{"compound": "half-Heusler LuPtBi", "space_group": "F-43m, no. 216", "system": "Ni_{Pt} center, 25% Ni", "method": "SCAN", "density of states within about 0.4 eV of the Fermi level [states/eV per atom]": 0.061}
{"compound": "CuNi₂O₄", "space_group": "Fd-3m, no. 227", "system": "V_{Ni}× center, 28-atom cell", "method": "PBEsol", "density of states within about 0.4 eV of the Fermi level [states/eV per atom]": 0.642, "largest spin moment on one atom [μB]": 0.122}